First-principles data

Cd2ZnSSe2(110) surface [Cmc21, No. 36], 12.4 Å slab by SevenNet-0 (machine-learned potential) → surface energy 0.64 J/m2
D019 MoIr3(10-10) surface, 4.7 Å slab by PET-MAD-S 1.6 (machine-learned potential) → surface energy 3.04 J/m2
CdZn4S2Se3(11-20) surface [R3m, No. 160], 7.9 Å slab by PET-OMat-S (machine-learned potential) → surface energy 0.30 J/m2
Zr3NbN3(001) surface [Cmcm, No. 63], 11.5 Å slab by PET-OMat-S (machine-learned potential) → surface energy 1.44 J/m2